ordered Ga0.25Al0.75P0.75Sb0.25 (space group Pmm2, No. 25)
functional: HSE06
remark: doubtful: it includes the strain energy of another functional's geometry
formation enthalpy: -0.51 eV atom⁻¹